{"compound": "Pt", "space_group": "Fm-3m", "system": "free-standing 1.13 nm thick (111) film, 5 atomic layers, with 7.5 O atoms/nm² adsorbed in an ordered layer on the top face", "method": "GGA-PBEsol", "remark": "not checked against measurements", "surface binding energy per adsorbed O atom with respect to ½ O2 (negative if favourable, not ZPE-corrected) [eV]": -1.14}
{"compound": "titanium disilicide (TiSi2)", "space_group": "No. 70", "system": "free-standing 0.62 nm thick (010) film, a < b < c, 9 atomic layers thick, both surfaces Si-terminated and cut 0.72 Å above the next Ti layer, ordered O adlayer of 4.9 atoms/nm² on the top surface", "method": "r²SCAN", "remark": "not checked against measurements", "surface binding energy per adsorbed O atom with respect to ½ O2 (negative if favourable, not ZPE-corrected) [eV]": -4.08}